DFT results

NaSrVF₆ in P2₁2₁2₁, No. 19, element: V / r2SCAN+U+V / mean Hubbard parameter U from r2SCAN linear-response calculations: 5.10 eV / mean linear-response V (metal–ligand, r2SCAN): 2.28 eV